Compound  Symmetry  Case  Theory  Remark  Result
tetragonal Cs2HgF4(001) surface  I4/mmm  7.1 Å film  WC  doubtful: it includes the strain energy of another functional's geometry  surface energy 0.17 J/m²
BaCoGa4  Pmma  -  PBEsol+DMFT  -  largest lasting moment of a d shell in the paramagnet 0.136 μB; largest instantaneous moment of a d shell 1.373 μB
monoclinic Co3NiAg2Sb8  Cm  -  PBEsol  -  mean distance from Co to its 8 nearest neighbours 2.658 Å; mean distance from Ni to its 8 nearest neighbours 2.678 Å
tetragonal SrAuP  I-4m2  -  LDA  doubtful: it includes the strain energy of another functional's geometry  formation energy -0.89 eV per atom